Calculations on a Mo<sub>i</sub> center in baddeleyite-type HfO<sub>2</sub> (N↑ − N↓ equivalent to 1 μB at q = +1 and 0 μB at q = 0) with DD-r²SCAN (remark: the spin is unsure; such values missed their lab check) yield a relaxation energy (charge +1, from the geometry of charge 0) of 0.86 eV, a Huang Rhys factor (charge +1, from the geometry of charge 0) of 25, an effective phonon energy (charge +1, along the +1/0 configuration coordinate) of 27 meV, a relaxation energy (charge 0, from the geometry of charge +1) of 0.82 eV, a Huang Rhys factor (charge 0, from the geometry of charge +1) of 23 and an effective phonon energy (charge 0, along the +1/0 configuration coordinate) of 27 meV.